First-principles data

- Zn2GeO4 (space group R-3): r2SCAN+rVV10 net moment 0.0 μB per atom
- TiGe23N32 (space group P-43m): r2SCANh net moment 0.0 μB per atom
- WMn2Zn (space group Fm-3m): PBEsol net moment 0.5 μB per atom
- PbTcO3 (space group I4/mcm): r2SCAN net moment 0.0 μB per atom
- HgBe4Te5 (space group I-4): r2SCAN+rVV10 net moment 0.0 μB per atom
- B10O9N4 (space group P-62m): r2SCAN net moment 0.0 μB per atom
- CaBe(PO4)(OH) (space group P21/c): r2SCAN net moment 0.0 μB per atom
- CsHf20HTe8 (space group Pmm2): r2SCAN+rVV10 net moment 0.0 μB per atom